Computed values

Formula & Symmetry & System & Functional & Remark & Result \\
\hline
ZnAl2O4 spinel & Fd-3m & +1.5% shear strain between [001] and [110] & DFT (PBEsol) & - & theoretical minimum direct band gap 3.904 eV \\
Hf$_2$TiSe$_6$ & C2/m & - & r²SCAN+D3(BJ) & - & theoretical minimum direct band gap 0.269 eV \\
Ti3Sn & Pm-3m & - & HISS & doubtful & average Fermi velocity 2.886 10⁵ m/s \\
TaW$_2$Pb & Ama2 & - & vdW-DF-cx & - & D(E) averaged from about 0.2 eV below to about 0.2 eV above E$_F$ 0.492 states/eV per atom \\